Calculated properties

* a single Sb adatom on Pt(100): r²SCAN+rVV10 distance to the nearest Pt atom (at its lowest site) 2.62 Å, height above the clean surface's outermost atom (at its lowest site) 1.76 Å, Bader charge (at its lowest site) 0.78 e, magnitude of its Hirshfeld spin moment (at its lowest site) 0.00 μB